Within r²SCAN, an O atom (bonded to 2 Ga and 1 Zn; to 3 Ga and 1 Zn without the defect; 3.21 Å from the defect) at interstitial H (charge -1; as H on metal; nearest metals Zn at 1.7 Å, Ga at 1.7 Å, Ga at 2.6 Å, Ga at 2.6 Å and Ga at 3.3 Å) in amorphous gallium zinc oxide with an atomic Ga:Zn ratio of 5:1 (remark: not checked against measurements; a learned potential made the glass; usually not the lowest form at this charge; without the cell's charged background, about 0.2 eV higher per unit of positive charge; with the core hole its sign may differ) is found to have an initial-state O 1s core-level shift (CLS) from the mean O binding energy in the defect-free film of 0.15 eV and an initial-state O 1s core-level shift (CLS) from the same atom's binding energy in the pristine structure of -0.02 eV.

As on N's site next to B on Ga's site in wurtzite GaN (P63mc) (charge 0, Cs symmetry, local vibrational mode: the highest of 5) was studied in PBEsol at r²SCAN's lattice, where its harmonic wavenumber equals 820 cm-1.

Within RPBE on rescaled r²SCAN geometries, a free-standing 0.76 nm thick (111) film of CoSi (P213) (12 atomic layers, unlike faces with the top one Co-terminated and cut 0.71 Å above the next Si layer, with 3 O atoms/nm² adsorbed in an ordered layer on the top face) (remark: this method missed its lab check on elements' work functions) is found to have an average work function of the top and bottom surfaces of 4.83 eV.

Within optB88-vdW//rev-vdW-DF2, the reaction Rh(acac)3* → Rh(acac)2* + acac* on Rh(211) precovered with 1.1 acac per nm² (1.78 nm² cell, acac: acetylacetonate) (remark: the same calculation in rev-vdW-DF2 missed its lab check on clean surfaces' barriers; DFT didn't follow the whole path) is found to have a barrier height from the adsorbed reactant to the transition state of 1.37 eV.

Within PBEsol on HSE06 geometries, Hf on Al's site next to interstitial O in α-Al2O3 (R-3c) (charge 0, spin 1/2, about C1 symmetry, nucleus: O with 2 O at 1.88 to 2.12 Å, 2 Al at 1.89 to 1.91 Å and 1 Hf at 2.08 Å, part of the defect, 1.88 Å from the atom with the most spin) (remark: this charge is never the stable one) is found to have a ¹⁷O hyperfine coupling (Axx + Ayy + Azz)/3 of -92.1 MHz, an electron–nuclear dipolar coupling constant T for ¹⁷O (A∥ = A_iso + 2T) of -65.8 MHz, a ¹⁷O quadrupolar coupling constant CQ of -5.67 MHz and a Voronoi spin population of the atom of 0.390 electrons.

Within ωB97M-V/SMD//B3LYP-D4, aq. ClO⁻ oxidation of Ge(OH)₃-SiH₃ (Ge-Si bond, cluster model for SiGe) (3 extra explicit H2O, [etchant] = 1 M, multistep oxidation pathway) (remark: this method missed its lab check) is found to have a free energy of the pre-reaction complex with respect to the isolated reactants at 25 °C of 25.7 kJ mol⁻¹, a ΔG‡(TS1) vs. separated reactants (Si–O formation, 25 °C) of 28.7 kJ mol⁻¹, a ΔG(INT) vs. separated reactants (bond intact, 25 °C) of 22.7 kJ mol⁻¹, a Gibbs energy of the second transition state relative to the separated reactants (Ge-O forms, Ge-Si breaks and O-Cl breaks, 25 °C) of 32.3 kJ/mol and a free energy of the product complex with respect to the isolated reactants at 25 °C of -416.0 kJ mol⁻¹.

gaseous ZnEt(NCO) (name: ethyl(isocyanato)zinc) was studied in binary-encounter-Bethe (BEB) theory on G0W0 levels//ωB97X-D3(BJ) (remark: not checked against measurements), where its electron energy at the ionization cross section maximum equals 86 eV.

Within harmonic transition-state theory on RPBE//rev-vdW-DF2, Al(CH₃)₃* → Al(CH₃)₂* + CH₃* on hfac-precovered (2.2 nm⁻²) Al-terminated θ-CuAl₂(001) (1.83 nm² cell, hfac: hexafluoroacetylacetonate) (remark: the layer rearranges into a lower form than its reference; the surface itself rearranges; the layer has a lower arrangement that the search missed; counts from the reactant's rearranged layer; the search may have missed a lower arrangement of the layer) is found to have a log10(k_rev/s⁻¹) at 300 °C, per site at unit coverages of 2.8.

fluorine interstitial defect in amorphous In-Ga-Zn oxide of metal composition In:Ga:Zn = 5:1:6 (site where it relaxes to a fluoride ion in the -1 charge state, F coordinated to Zn (2.02 Å) and In (2.05 Å), Fermi level at the CBM, relative to ½F₂) was studied in r²SCAN (remark: a learned potential made the glass; not checked against measurements; one site in one model), where its formation energy in charge state -1 equals -2.96 eV.

Within r²SCAN on r²SCAN+rVV10 geometries, reacted PCl3 (split into Cl2P (on Ge) and Cl (on Ge)) on clean Ge(100)-p(2×2) surface with asymmetric dimers (surface coverage 0.78 nm⁻²) (remark: other products may be lower) is found to have a ΔE_vac relative to the adsorbate-free surface of 0.33 eV.

Within PBE0-D3(BJ)/SMD//B3LYP-D4, the aqueous cleavage of the Si-Si bond of Si(OH)-Si at a corner of a ten-atom cage cut from silicon and capped with H, as on a (111) face (a cluster model of silicon) by water (helped by H3PO4) (3 further explicit waters, etchant at 1 mol/L, associative path) (remark: this method missed its lab check; no saddle was found, so a constrained structure stands in for it; in ωB97M-V/SMD it lies below a neighboring minimum, so is no barrier from that side) is found to have a ΔG(TS2, Si–Si cleavage) vs. separated reactants at 25 °C of 97.6 kJ mol⁻¹.

Within one-shot HSE06 on r²SCAN+rVV10 orbitals and geometries, a free-standing (100) film of 6 cation layers cut from polar orthorhombic (Pca21) ZrO2 (polar axis c, 1×2 cell, bare, doped with 1 Ta for Zr and 1 N for O per 51 Å² cell, dopants in the second cation layer) (remark: not checked against measurements; the doped film is only metastable; the k-mesh can miss a band edge) is found to have an ionization energy (IE) on the side nearer the dopant atoms of 8.13 eV, an ionization energy at the surface far from the dopants of 8.19 eV, an electron affinity of the surface near the dopants of 3.06 eV, an electron affinity χ on the far side of the film of 3.12 eV and a computed band-gap energy (counting any surface states) of 5.1 eV.

AlN (wurtzite), Zn content 16.7% and Hf content 16.7% of cation sites (ε = -1% (biaxial), (0001) film, Al₃₂Zn₈Hf₈N₄₈ SQS supercell, collective wurtzite-to-wurtzite inversion via the layered-hexagonal geometry) was studied in r²SCAN (remark: not checked against measurements), where its ferroelectric switching barrier equals 387.0 meV per formula unit, its energy of the switched state relative to the initial state, with the dopant sites unchanged equals -8.0 meV per formula unit and its switched charge density along c divided by two (Ps) equals 126.1 μC cm⁻².

Within HSE06 on r²SCAN+rVV10 geometries, polar o-phase HfO₂ (Pca21, No. 29) with Se at an anion-site fraction of 3.12% (stress-free Hf₃₂O₆₂Se₂ supercell, uniform polarization switching with interchange of the polar and nonpolar layers) is found to have a computed band-gap energy (at the transition state) of 3.8 eV.

the reaction HN(CH3)2* → N(CH3)2* + H* on Mo/Si-terminated tetragonal MoSi2(110) was studied in r²SCAN+rVV10//rev-vdW-DF2 (remark: the same calculation in rev-vdW-DF2 missed its lab check), where its barrier height from the adsorbed reactant to the transition state equals 1.47 eV and its transition-state energy relative to the gas-phase reactant equals 0.04 eV.

The reaction SnBr3* + F* → Sn vacancy + SnFBr3(g) at a top Sn atom (originally bonded to 6 F) on SnF4(001) (1.65 nm² cell) was studied in r²SCAN+rVV10 (remark: not checked against measurements; a state may be metastable), where its energy required for desorption of the etch product equals 2.40 eV.

Within PBEsol on rescaled r²SCAN geometries (VASP), the phosphorus vacancy at a coherent twin boundary with (111) as the twin plane in BP (F-43m) (rotation twin, q = +1, ΔE = E(defect at twin) − E(defect in bulk on the polar fault's lower-energy side)) (remark: not checked against measurements; uncertain by about 0.005 eV from the potential step across the fault) is found to have a relative energy of the site with local hexagonal stacking 1.0 Å from the fault midplane on the cation-face side of 0.165 eV, a site energy at 1.6 Å from the fault center toward the anion face (cubic stacking) of 0.097 eV and a site energy at 4.3 Å from the fault center toward the anion face (cubic stacking) of 0.016 eV.

Within r²SCAN, Si substituting for Hf (Si_Hf) in HfZrO₄ (Pc) (μ_tot(q = +1) = 1 μB, μ_tot(q = 0) = 0 μB) (remark: it has rearranged away from the named sites; from an extrapolated curve; such barriers missed their lab check, and real ones can be far lower) is found to have a Marcus barrier for electron capture in charge state +1 of 1.61 eV.

As_S-doped HfS₂ (P-3m1) at 2.08% site fraction, 6.2×10²⁰ As/cm³ (ordered uncharged dopants in a bulk layered crystal, r2SCAN+rVV10-optimized lattice of the undoped material, spin-orbit effects ignored) was studied in HSE06 on r²SCAN+rVV10 geometries (remark: not checked against measurements; one dopant per cell can't show mixed charge states), where its number of free carriers per dopant atom in the host bands equals 0.00.

Within HSE06 on r²SCAN geometries, Ga_Si substitutional defect at a 30° Shockley partial with C core in SiC (F-43m) (Burgers vector 1/6⟨112⟩, line along ⟨110⟩, glide plane (111), core structure: glide set, with its core atoms paired along the line, one defect per 12.3 Å of line) (remark: not checked against measurements) is found to have a stable q (core site, EF − EV = Eg/2) of -1 e, a ground-state charge of the defect in bulk material away from the dislocation, EF at the middle of the band gap of -1 e, a charge transition level ε(0/-1) at the dislocation core, relative to the bulk VBM of 0.90 eV and an ε(0/-1) − E_VBM in the bulk of 0.25 eV.

A C atom (in C9H24HfN3; bonded to 3 H and N; one of 3 alike) of the adsorbed product of the step Si-H* + Hf(NEtMe)4 → Si-Hf(NEtMe)3* + HNEtMe on Si(100)-(2×1):H with H–Si–Si–H dimers (surface coverage 0.85 nm⁻²) was studied in HSE06 ΔSCF on r²SCAN+rVV10 geometries (remark: not checked against measurements; the product may have lower forms), where its core-level C 1s binding-energy shift relative to C bonded to 3 H and N in gaseous Hf(NEtMe)4, a mean over 4 such atoms equals -0.45 eV.

the protolysis reaction TiBr₄(g) + CH₃C(O)OH(g) → Ti(CH₃C(O)O)Br₃(g) + HBr(g) was studied in PW6B95-D3(BJ)//ωB97X-D3(BJ) (remark: the same calculation in ωB97M-V missed its lab check on activation energies; the saddle lies below the separated products), where its H(TS) − H(separated reactants) at 298 K on the singlet (S = 0) surface equals 10.1 kJ mol⁻¹.

Within r²SCAN molecular dynamics, one impact of a neutral 35 eV Ar atom on free monolayer of h-BN (incident along the normal, on a line that passes 0.71 Å from B at the top and 0.73 Å from N at the top, slab at 0 K, depths below the host's highest atom, negative above it) (remark: one trajectory, not a mean) is found to have a projectile kinetic energy at 64.5 fs of 0.32 eV, a projectile kinetic energy at 105 fs of 0.49 eV, a projectile kinetic energy at 141.1 fs of 0.64 eV, a projectile kinetic energy at 176 fs of 0.75 eV and a projectile kinetic energy at 208 fs of 0.78 eV.

Within HSE06 on r²SCAN geometries, a Zn atom (bonded to 3 O; to 4 O without the defect; 2.79 Å from the defect) at an O vacancy (charge +2; the missing O was bonded to 1 Ga and 3 Zn; nearest metals Zn at 2.3 Å, Zn at 2.8 Å, Zn at 3.3 Å, Zn at 3.3 Å and Zn at 3.6 Å) in amorphous gallium zinc oxide with an atomic Ga:Zn ratio of 1:2 (remark: such values missed their lab check; a learned potential made the glass; includes a lasting rearrangement of the glass) is found to have a ⁶⁷Zn quadrupole coupling constant (C_Q) of 53.0 MHz.

Sc–O bond cleavage in ScF₂(H₂O)-OSc(OH)₂(H₂O) (a cluster model of Sc₂O₃) by H₃PO₄ in aqueous solution (3 additional explicit waters, etchant concentration 1 mol/L, via initial coordination of the entering group to the metal) was studied in LC-ωPBE-D3(BJ)/SMD//B3LYP-D4 (remark: this method missed its lab check; the metal has fewer neighbors than in many solids, so may react far more easily than its film; the metal may hold too few waters; ωB97M-V's barriers on metals are below measured ones; forms with a further bridge, which can be much lower, were left out), where its maximum Gibbs energy rise from the reactants or any minimum to a later transition state at 25 °C equals 42.8 kJ mol⁻¹ and its per-bond log10 TST rate (rate in s⁻¹) for 1 M etchant at T = 25 °C equals 5.3.

Within LC-ωPBE-D3(BJ)/SMD//B3LYP-D4, Al–N bond breaking in Al(OH)₂(H₂O)-NHAl(OH)₂(H₂O) (AlN model cluster) by H₂O₂(aq) with its O–O bond retained (3 additional explicit waters, etchant concentration 1 mol/L, via initial coordination of the entering group to the metal) (remark: this method missed its lab check; the metal has fewer neighbors than in many solids, so may react far more easily than its film; the metal may hold too few waters; ωB97M-V's barriers on metals are below measured ones; forms with a further bridge, which can be much lower, were left out) is found to have a maximum Gibbs energy rise from the reactants or any minimum to a later transition state at 25 °C of 73.9 kJ mol⁻¹ and a per-bond log10 TST rate (rate in s⁻¹) for 1 M etchant at T = 25 °C of -0.2.

Within PBEsol on r²SCAN+rVV10 geometries, a free-standing (01-12) film of 8 cation layers cut from α (corundum, R-3c) Al2O3 (indexed on a 4.8 × 4.8 × 13.0 Å cell, 2×2 cell, bare, doped with 1 La for Al per 97 Å² cell, dopants in the second cation layer) (remark: the same calculation in r2SCAN+rVV10 missed its lab check) is found to have an E_seg(La) relative to mid-slab sites (negative if the segregated site is preferred) of -0.971 eV per La.

Within r²SCAN, Ni substituting for Al (Ni_Al) in Ga₇AlAs₈ (F-43m) (chemically ordered alloy) is found to have a distance between Ni and its nearest neighbor As in the 0 charge state of 2.34 angstrom, a magnitude of the Ni displacement from its lattice site for defect charge 0 of 0.05 angstrom, a distance between Ni and its nearest neighbor As in the -1 charge state of 2.33 angstrom, a magnitude of the Ni displacement from its lattice site for defect charge -1 of 0.07 angstrom, a distance between Ni and its nearest neighbor As in the -2 charge state of 2.29 angstrom and a magnitude of the Ni displacement from its lattice site for defect charge -2 of 0.07 angstrom.

the elementary step *N₂H₄ → 2 *NH₂ on Mo(110) in the presence of 3.6 preadsorbed PF₃ species per nm² (surface cell area 1.12 nm²) was studied in RPBE//rev-vdW-DF2 (remark: any barrier to entering the layer is left out), where its transition-state energy relative to the gas-phase reactant equals -0.96 eV.

Within harmonic transition-state theory on RPBE//rev-vdW-DF2, the reaction CoH(tmeda)Cl* → Co(tmeda)Cl* + H* on Co(0001) (tmeda: tetramethylethylenediamine) (remark: a pose with a barely broken bond is lower; only an estimate, as no saddle converged) is found to have a log10(k_rev/s⁻¹) at 300 °C, per site at unit coverages of 9.1.

Within PBEsol on r²SCAN+rVV10 geometries, a shorted capacitor of polar (Pca21) Hf0.5Zr0.5O2 (001) between Pd(110) electrodes (8 cation planes thick, ordered alloy, fcc Pd strained to fit the film, abrupt single-domain model, polarization counted from cubic fluorite) (remark: the same calculation in r2SCAN+rVV10 missed its lab check; an electrode reconstructed; includes any change in the interface's bonding) is found to have an electron barrier change ΔΦn upon polarization switching (away from the electrode minus toward it) of -0.49 eV.

Within r²SCAN, an O atom (bonded to 4 Zn at 1.92 to 2.01 Å) in amorphous gallium zinc oxide with an atomic Ga:Zn ratio of 1:5 (no defects, quench #3) (remark: such values missed their lab check; a learned potential made the glass) is found to have an oxygen-17 quadrupolar coupling C_Q of 2.35 MHz and a η (EFG) of 0.59.